Compound  Symmetry  Case  Functional  Remark  Result
Tc6Ni3Pd5  P-6  -  r2SCAN meta-GGA  -  cell volume per atom 14 Å^3/atom
MgAlIO6  P4_2nm  -  r2SCAN meta-GGA  -  theoretical Eg 2.3 eV
Hg2TeSe  R3m  -  r2SCAN+rVV10  -  cell volume per atom 32 Å^3/atom
NaSiBO4  I-4  -  r2SCAN meta-GGA  -  ρ_calc 2.79 g/cm^3; E_compound − E_competing phases 7 meV/atom; E_coh 6.05 eV per atom
Y3TiO6  Ia-3  -  r2SCAN+U  the magnetic order is undecided  largest site-resolved magnetic moment 0.73 μ_B; saturation magnetization 0.08 T; magnetic energy difference ΔE = E_other − EFM (lowest-energy other order) 0.0 meV per magnetic atom
TlAuS2  P4_2/m  (211) facet  r2SCAN+rVV10  a learned potential puts a cut that couldn't be used 0.07 J/m² lower  depth of the valence band maximum below the vacuum level in semilocal DFT 6.38 eV; semi-local DFT electron affinity (EA) 4.63 eV
PtTlPb  P4/nmm  (112) facet  r2SCAN+rVV10  -  surface energy γ 0.8 J m⁻²
CdZn2Te3  Cc  -  r2SCAN+rVV10  -  cell volume per atom 30 Å^3/atom
TaReO6  P4/n  -  r2SCAN+rVV10  -  magnetization M 0.0 Bohr magnetons per atom
Ba2Ag2O5  P4_2/m  (100) facet  r2SCAN meta-GGA  -  surface energy γ 0.6 J m⁻²
Sr3RhSn3  C2/m  -  r2SCAN meta-GGA  -  cell volume per atom 30 Å^3/atom
Mo15S19  P6_3/m  -  r2SCAN meta-GGA  -  ρ_calc 4.81 g/cm^3; E_compound − E_competing phases 73 meV/atom; E_coh 4.88 eV per atom; total density of states (TDOS) at EF 0.52 per eV per atom